[r2SCAN+rVV10] H-covered Si(001)-2×1, band of the bend of SiH bonded to three Si (4 modes per cell) at the reacting site before the step BH3(g) + H* → BH2* + H2(g) (at a surface Si atom), 2.4 nm² cell (remark: not checked against measurements; this method's intensities are noisy on Si and Ge, and weak ones by twofold or more): infrared intensity (per cell, field normal to the surface) = 0.5 km/mol
[PBEsol] α-cristobalite SiO2(101) surface with 4.9 single silanol groups per nm², band of the rock of CH3 bonded to N (mixed with the symmetric N-C stretch of CH3 bonded to N; the 5th highest in wavenumber of 5 such; one mode per cell) at the reacting site after the step O-H* + SiMe2(NMe2)2 → O-SiMe(NMe2)2* + CH4, 1.6 nm² surface cell (remark: not checked against measurements; the product may have lower forms): infrared intensity (per cell, field normal to the surface) = 53 km/mol
[rev-vdW-DF2] otherwise H-covered Ge(110), band of the Ge-Si stretch of SiH bonded to two Cl and Ge (one mode per cell) at the reacting site after the step SiH2Cl2(g) → SiHCl2* + H* (at two bonded surface atoms (bare Ge and bare Ge)), 1.4 nm² cell (remark: not checked against measurements; the product may have lower forms): infrared intensity (per cell, field normal to the surface) = 0.4 km/mol
[rev-vdW-DF2] hydroxylated alpha-Al2O3 (1-102) carrying 4.1 × 10¹⁴ terminal and 4.1 × 10¹⁴ bridging OH per cm², band of the bend of OH bonded to three Al (the higher in wavenumber of 2 such; 5 modes per cell), 1.2 nm² surface cell (remark: not checked against measurements): infrared intensity (per cell, field normal to the surface) = 4.7 km/mol
[rev-vdW-DF2] clean Ru(0001) surface, band of the antisymmetric deformation of CH3 bonded to N (the lower in wavenumber of 2 such; 2 modes per cell) at the reacting site before the step NMe2* + H* → HNMe2 (earlier: HNMe2 dissociates at a bond to H), 1.0 nm² surface cell (remark: not checked against measurements): infrared intensity (per cell, field normal to the surface) = 0.0 km/mol
[PBEsol] a-Si3N4 with NH2 and NH surface densities of 4.3 and 4.3 nm⁻², band of the symmetric N-H stretch of weakly hydrogen-bonded NH2 bonded to Si (one mode per cell), 1.2 nm² surface cell (remark: not checked against measurements; one small patch, and a learned potential made the glass): infrared intensity (per cell, field normal to the surface) = 7.2 km/mol
[r2SCAN+rVV10] clean monoclinic HfO2(-111) surface, band of the antisymmetric Hf-O stretch of O bonded to three Hf (mixed with the skeletal bend at Hf bonded to seven O; one mode per cell) at the reacting site after the step HfCl4 → HfCl3* + Cl*, 1.3 nm² surface cell (remark: not checked against measurements; the product may have lower forms): infrared intensity (per cell, field normal to the surface) = 84 km/mol
[PBEsol] bare AlN(10-10), band of the antisymmetric C-H stretch of CH3 bonded to Si (the higher in wavenumber of 2 such; 2 modes per cell) at the reacting site after the step SiMe3(NMe2) → SiMe3* + NMe2*, 0.9 nm² surface cell (remark: not checked against measurements; the product may have lower forms; rough, from few k-points): infrared intensity (per cell, summed over both in-plane directions) = 5.1 km/mol
[rev-vdW-DF2] 4H-SiC(0001) with 1 ML of H atop the surface Si atoms, band of the antisymmetric deformation of CH3 bonded to Si (6 modes per cell) at the reacting site after the step Si-H* + SiMe3(NMe2) → Si-SiMe3* + HNMe2, 1.0 nm² surface cell (remark: not checked against measurements; the product may have lower forms): infrared intensity (per cell, field normal to the surface) = 4.0 km/mol
[PBEsol] GaN(10-10) fully covered with Ga–NH2 and N–H groups (one adsorbate per top-layer Ga or N), band of the scissor of NH2 bonded to Ga (6 modes per cell), 1.0 nm² surface cell (remark: not checked against measurements): infrared intensity (per cell, field normal to the surface) = 58 km/mol